DFT results

Crystal	Space group	Case	Method	Remark	Result	experiment
KNO3 phase IV	Pnma	(010) surface, 7.9 Å film	DFT (LDA)	-	surface energy 0.36 J/m²	-
TiSe2	-	Bi substituting for Ti in a sheet, 8.33% Bi	DFT-PBEsol	-	density of states within about 0.4 eV of the Fermi level 0.259 states/eV per atom	-
SnPbS2(110)	No. 123	11.7-Å-thick slab	DFT-PBEsol	-	mean distance to the nearest neighbour 2.633 Å; distance between the film's outermost nuclei 8.908 Å; shortest distance between two atoms 2.563 Å	-
Cd2HgSeTe2	No. 44	-	DFT-PBEsol	-	volume 32.4 Å³ per atom	-
Ba2ZnMoO6	Fm-3m	neutral Zn vacancy, 40-atom cell	DFT (LDA)	doubtful: the moment doesn't fit the electron count, so bands are partly filled on this k-mesh	net spin moment of the cell 1.695 μB; largest spin moment on one atom 0.150 μB	-
AlP	No. 205	neutral vacancy on the phosphorus sublattice, Al-rich limit, 32-atom supercell	PET-OMat-S+D3(BJ) (machine-learned potential)	-	defect formation energy 2.27 eV	-
Si	-	-	DFT-PBEsol	-	lattice constant a 5.433 Å; density 2.326 g/cm³; mean distance to the nearest neighbour 2.353 Å; mean distance from Si to its 4 nearest neighbours 2.353 Å	a = 5.431 Å (cubic (FCC lattice)), density 2.32 g/cm³ (diamond, 99.95% purity)
GaIn3O6	No. 146	-	DFT-PBEsol	-	volume 11.9 Å³ per atom	-
Ag2O3(010)	No. 43	6.5-Å-thick slab	PBE+D3	-	ionization potential 6.96 eV	-
WAs2	C2/m	neutral As vacancy (6-fold site), 36-atom cell, As-rich	MACE-MPA-0 (machine-learned potential)	-	defect formation energy 1.64 eV	-
Sc2In3AlN6	C2/m	(010) surface, 9.6 Å film	DFT-PBEsol	-	surface energy 1.92 J/m²	-
In2AlP3(010)	No. 9	7.0-Å-thick slab	DFT (LDA)	-	calculated band gap 1.49 eV	-
galena (PbS)	-	neutral oxygen interstitial, S-rich limit, 32-atom supercell	MACE-MPA-0 (machine-learned potential)	-	defect formation energy -0.72 eV	-
SiGeO4	No. 65	-	SevenNet-l3i5+D3(BJ) (machine-learned potential)	-	bulk modulus 258 GPa	-
Co3RhAl4	No. 229	aluminum-site iron, site fraction 1/16	SevenNet-0 (machine-learned potential)	-	substitution energy 1.20 eV	-
Sc3AlN4	No. 47	neutral antisite aluminum on the scandium sublattice (site 2 of 2), biaxial ε_∥ = +0.75% in (100) ({110} in cubic indices), 32 atoms/cell, μ_i from the pure elements	PET-OMAD-S (machine-learned potential)	-	defect formation energy 2.30 eV	-
CdO	-	thin (10-10)-oriented layer, thickness ≈ 12 Å, Cu substituted for the outermost Cd	vdW-DF-C09	-	density of states within about 0.2 eV of the Fermi level 0.414 states/eV per atom; spin polarisation near the Fermi level -6.00 %; largest spin moment on one atom 0.125 μB	-
BN	-	two-dimensional structure	DFT-HSE06	-	electron affinity 0.95 eV	-
AlNO4(001)	No. 4	7.9-Å-thick slab	DFT-PBEsol	-	ionization potential 8.19 eV	-
briartite (Cu2FeGeS4)	-	neutral vacancy on the germanium sublattice, 32-atom simulation cell	DFT-PBE	not the ground state	mean outward shift of the defect site's first shell of neighbours 0.044 Å; largest shift of a host atom 0.110 Å	-
YTi2Ga4	No. 139	gallium-site silicon, doped with 6.25% silicon	DFT-r2SCAN	-	lattice constant a 6.688 Å; lattice constant c 5.467 Å; mean distance from the doped site to its 9 nearest neighbours 2.774 Å; change in volume per atom -0.572 %	-
Ta2NbSi6	C222	neutral Si-on-Ta antisite, 36-atom cell	AM05	-	density of states within about 0.4 eV of the Fermi level 0.319 states/eV per atom	-
Na2Li2BaSr3H12	No. 115	-	DFT-PBE	doubtful	hole mass (harmonic mean over directions) 0.460 m_e	-
Sn2GeSi5	R3m	neutral Sn-on-Ge antisite, 32-atom cell	DFT-r2SCAN	-	density of states within about 0.4 eV of the Fermi level 0.041 states/eV per atom	-